Within MS2, a (11-20)-oriented surface of AlGaNP in #156 (5.2 Å slab) is found to have an EA of 3.94 eV.

A (10-10)-oriented surface of hcp copper (13.1 Å slab) was studied in r2SCAN (remark: doubtful: it includes the strain energy of another functional's geometry), where its γ_surf equals 1.64 J m-2. In the lab, Cu (Fm-3m) shows a mean surface energy of 1.78 J/m².